Computed values

r2SCAN gives ScAu2Sn (space group No. 225) an ε_1 at 633 nm of -11 and an absorptive part ε_2 of the complex permittivity for 633 nm light of 19.

r2SCAN+rVV10 predicts that C11H21NO4 (space group No. 4) has a V/N of 7.7 Å³/atom.

r2SCAN predicts that CoPt2 (space group Immm) has an average Bader charge of Co of 0.66 e and an average Bader charge of Pt of -0.33 e.

r2SCAN predicts that YAlWO6 (space group P-31c) has a conduction-band effective mass parallel to the ab plane of 1.1 m_e and an electron effective mass along the c axis of 2.4 m_e.

r2SCAN predicts that WNi2Rh (space group No. 59) has an average QTAIM atomic volume of W of 13.4 Å^3, an average QTAIM atomic volume of Ni of 10.9 Å^3 and an average QTAIM atomic volume of Rh of 14.7 Å^3.

r2SCAN+rVV10 shifted to the HSE06 gap predicts that Cu3I2Cl (space group No. 44) has a long-wavelength index of refraction of 2.24, an electronic part of the relative permittivity (ε_el) of 5.01, an optical constant n at 589 nm of 2.35, a double refraction at long wavelengths of 0.010, an optical anisotropy Δn (589 nm) of 0.011 and a direct optical absorption onset E_onset at 1 μm⁻¹ of 2.55 eV.

r2SCAN predicts that Ba2SrCaPt (space group No. 123) has a nearest-neighbour Sr–Pt distance of 3.04 Å, a nearest-neighbour Ba–Pt distance of 3.12 Å and a nearest-neighbour Ba–Ca distance of 4.36 Å.

r2SCAN predicts that Sr2Mg3Zn4Al (space group No. 115) has an ε_1 at 633 nm of -10 and an absorptive part ε_2 of the complex permittivity for 633 nm light of 12.

r2SCAN gives YIr2In7 (space group No. 139) a DOS(E_F) of 0.47 per eV per atom.

r2SCAN predicts that Ca2Ni3ZnAs4 (space group No. 115) has a Ni 3d orbital occupancy per atom of 8.9, a Ni 3d-band center vs. E_F (occupied states) of -2.06 eV, a Zn 3d orbital occupancy per atom of 10, a Zn 3d-band center vs. E_F (occupied states) of -8.02 eV, an As 4s orbital occupancy per atom of 1.7 and an As 4s-band center vs. E_F (occupied states) of -11.73 eV.

r2SCAN gives ZrAgSn (space group No. 62) an average QTAIM atomic volume of Zr of 17.1 Å^3, an average QTAIM atomic volume of Ag of 20.5 Å^3 and an average QTAIM atomic volume of Sn of 24.7 Å^3.

r2SCAN predicts that Hf6Zn7 (space group No. 166) has a DOS(E_F) of 0.49 per eV per atom.

r2SCAN gives CaPt2Ga5 (space group Immm) a rigidity modulus of 38.1 GPa, an elastic modulus (E) of 101 GPa, a Poisson's ratio ν of 0.32, a crystal density of 8.90 g/cm3, a bulk modulus (K) of 91.9 GPa and a Ranganathan–Ostoja-Starzewski anisotropy index of 0.27.

r2SCAN gives Li2AgVSe4 (space group No. 82) a nearest-neighbour V–Se distance of 2.28 Å, a nearest-neighbour Li–Se distance of 2.55 Å and a nearest-neighbour Ag–Se distance of 2.63 Å.

r2SCAN predicts that SrLaGa3O7 (space group No. 35) has an effective mass of electrons along the crystallographic b axis of 0.40 m_e, an a-axis electron effective mass of 0.41 m_e and an electron effective mass along the c axis of 0.43 m_e.

r2SCAN predicts that Ni2VSn (space group No. 12) has a Sn 5p orbital occupancy per atom of 3.3 and a Sn 5p-band center vs. E_F (occupied states) of -4.41 eV.

HSE06 predicts that Cs2AtBr7 (space group No. 139) has a computed band gap of 2.25 eV.

r2SCAN predicts that BaZn5Ga7 (space group Imm2) has an E_form of -0.08 eV per atom.

r2SCAN predicts that Ba2LuCu3O6 (space group No. 123) has an E_form of -2.11 eV per atom.

r2SCAN predicts that CaLa3Ag4 (space group P4/mmm) has a reflectance at a wavelength of 450 nm of 45 %, a reflectance at a wavelength of 550 nm of 54 %, a reflectance at a wavelength of 633 nm of 50 % and a reflectance at a wavelength of 650 nm of 51 %.

r2SCAN predicts that Sr2PdZn2 (space group C2/m) has a volume-normalised absorption cross-section of a small spherical particle in water over 400–700 nm of 32 μm²/μm³ and a volume-normalised absorption cross-section of a small spherical particle in water over 700–1350 nm of 5.8 μm²/μm³.

r2SCAN+U predicts that AgNiCoF6 (space group No. 15) has a nearest-neighbour Co–F distance of 1.93 Å, a nearest-neighbour Ni–F distance of 2.00 Å and a nearest-neighbour Ag–F distance of 2.40 Å.

r2SCAN+rVV10 gives Ca2Au2Sb (space group No. 71) an average Bader charge of Ca of 1.41 e, an average Bader charge of Au of -1.09 e and an average Bader charge of Sb of -0.65 e.

r2SCAN predicts that Pd5Al (space group P-62m) has an average interband dielectric loss factor ε″ over the 800–2500 nm band of 47.

r2SCAN predicts that La2Ag3Al5 (space group No. 72) has an interband ε_2 at 3 eV of 12 and an interband ε_2 at 5 eV of 7.3.

r2SCAN predicts that YMg3Cu2 (space group No. 194) has a rigidity modulus of 26.3 GPa, an elastic modulus (E) of 68.9 GPa, a Poisson's ratio ν of 0.31, a crystal density of 4.11 g/cm3, a bulk modulus (K) of 60.1 GPa and a Ranganathan–Ostoja-Starzewski anisotropy index of 0.03.

HSE06 gives TlCaMnBr5 (space group No. 15) a computed minimum direct band gap of 4.89 eV and a computed energy gap including spin-orbit interaction of 4.55 eV.

r2SCAN predicts that La3Pd2ZnIn3 (space group No. 189) has a volume-normalised absorption cross-section of a small spherical particle in water over 400–700 nm of 17 μm²/μm³ and a volume-normalised absorption cross-section of a small spherical particle in water over 700–1350 nm of 4.3 μm²/μm³.

r2SCAN+rVV10 gives Fr4As2S5 (space group No. 8) an E_form of -0.96 eV per atom.

r2SCAN predicts that Ba3Rh2Hg2 (space group No. 12) has an E_form of -0.43 eV per atom.

r2SCAN predicts that KNa4Cl5 (space group R-3m) has an E_form of -2.11 eV per atom.

r2SCAN predicts that Sc3CoRh2 (space group No. 123) has a total magnetic moment per atom of 0.06 μ_B/atom.